First-principles data

gaseous Cr(C5H4Me)2, from the crystal with space group P21/c, 4 formula units per primitive cell
functional: r2SCAN on an unrelaxed geometry taken from a crystal
energy of the S = 2 state relative to the S = 1 state: 127 kJ/mol
energy of the S = 0 state relative to the S = 1 state: 135 kJ/mol